| Formula | Symmetry | Method | Vibrational free energy (50 K) [meV/atom] | Vibrational free energy (100 K) [meV/atom] | Vibrational free energy (200 K) [meV/atom] | Vibrational free energy (298 K) [meV/atom] | Vibrational free energy (600 K) [meV/atom] | Vibrational free energy (1000 K) [meV/atom] |
|---|---|---|---|---|---|---|---|---|
| trigonal YH2Br | P-3m1, #164 | r²SCAN+rVV10 | 106 | 104 | 93 | 76 | -4 | -159 |
| tetragonal Ga4GeSb2Te | I-42m, #121 | r²SCAN+rVV10 | 27 | 22 | -1 | -35 | -181 | -435 |
| InSbSe | Cm | r²SCAN+rVV10 | 21 | 14 | -15 | -54 | -220 | -499 |
| uvarovite (Ca3Cr2Si3O12) | - | r²SCAN+U | 85 | 85 | 79 | 68 | 1 | -140 |
| orthorhombic FeIn2PuO8 | Cmmm, #65 | r²SCAN+U | 60 | 59 | 48 | 30 | -62 | -241 |
| monoclinic ordered Cd0.5Zn0.5Te0.5Se0.5 | Cc, #9 | r²SCAN+rVV10 | 22 | 15 | -11 | -49 | -210 | -483 |
| CdI2-type magnesium iodide | - | r²SCAN+rVV10 | 20 | 13 | -15 | -55 | -221 | -501 |
| triclinic Zn2(AsO4)(OH) | P-1, #2 | r2SCAN | 97 | 95 | 86 | 70 | -13 | -173 |
| YNi5 | P6/mmm | r2SCAN | 34 | 32 | 16 | -11 | -135 | -358 |
| hexagonal BaCa2Y6O12 | P-6, #174 | r2SCAN | 54 | 52 | 41 | 22 | -75 | -261 |
| hexagonal Sc3AsTe3 | P63/m, #176 | r²SCAN+rVV10 | 27 | 22 | 0.0 | -33 | -177 | -428 |
| triclinic Cd(C2H6OS)2(SCN)2 | P-1, #2 | r²SCAN+rVV10 | 184 | 182 | 172 | 158 | 89 | -42 |
| tetragonal Pt5AgSi | P4/mmm, #123 | r2SCAN | 26 | 20 | -4 | -40 | -192 | -452 |
| rhombohedral InSbSe2 | R-3m, #166 | r²SCAN+rVV10 | 15 | 6 | -26 | -71 | -252 | -553 |
| monoclinic CsAgTeS3 | P21/c, #14 | r²SCAN+rVV10 | 26 | 19 | -8 | -45 | -203 | -472 |
| rhombohedral NH4Be2(BO3)F2 (ABBF) | R3, #146 | r²SCAN+rVV10 | 175 | 175 | 169 | 160 | 106 | -8 |
| cubic Na3AsS3 (sodium thioarsenite) | P213, #198 | r2SCAN | 31 | 27 | 7 | -24 | -160 | -400 |
| Ba5PN5 | C2/m | r2SCAN | 51 | 47 | 30 | 4 | -115 | -329 |
| Sr2CoUO6 | P21/c | r²SCAN+U | 52 | 49 | 37 | 16 | -88 | -283 |
| L12 TmTl3 | - | r2SCAN | 9 | -3 | -43 | -95 | -299 | -631 |
| monoclinic Ag2SiF6 (silver hexafluorosilicate) | C2/m, #12 | r2SCAN | 56 | 51 | 34 | 9 | -106 | -315 |
| monoclinic LaAlTe3 | C2/m, #12 | r²SCAN+rVV10 | 23 | 16 | -11 | -49 | -210 | -484 |
| trigonal ordered MgTe0.8Se0.2 | P3m1, #156 | r²SCAN+rVV10 | 29 | 24 | 1 | -33 | -178 | -431 |
| cubic ZnMnCr4Te8 | F-43m, #216 | r²SCAN+rVV10 | 26 | 21 | -1 | -34 | -181 | -434 |
| orthorhombic TiNiSi | - | r2SCAN | 50 | 49 | 40 | 21 | -75 | -260 |
| monoclinic C12H18BaN8O10 | C2, #5 | r²SCAN+rVV10 | 199 | 198 | 191 | 181 | 130 | 24 |
| monoclinic CuAuSe2S2 | P21/m, #11 | r2SCAN | 32 | 28 | 7 | -23 | -160 | -400 |
| β-gallium(III) oxide | - | r2SCAN | 73 | 72 | 65 | 51 | -27 | -185 |
| NaZnHSe | R-3m | r2SCAN | 63 | 59 | 42 | 15 | -104 | -316 |
| hexagonal BaZnSn | P63/mmc, #194 | r2SCAN | 17 | 9 | -21 | -63 | -236 | -527 |
| ZnCoCr4O8 | F-43m | r²SCAN+U | 75 | 74 | 69 | 56 | -15 | -165 |
| tetragonal AgCuInGaTe4 | I-4, #82 | r²SCAN+rVV10 | 20 | 13 | -15 | -55 | -222 | -502 |